Simulation summary

transition-state theory on PBEsol with r2SCAN+rVV10's prefactor run on isolated Ni adatom on Mo(211) (remark: the same calculation in r2SCAN+rVV10 missed its lab check on barriers) finished: surface-diffusion hop rate per path, second-lowest-barrier direction, 25 °C = 1.1e-12 s⁻¹, surface-diffusion hop rate per path, second-lowest-barrier direction, 100 °C = 8.8e-08 s⁻¹, surface-diffusion hop rate per path, second-lowest-barrier direction, 250 °C = 0.034 s⁻¹, surface-diffusion hop rate per path, second-lowest-barrier direction, 400 °C = 43 s⁻¹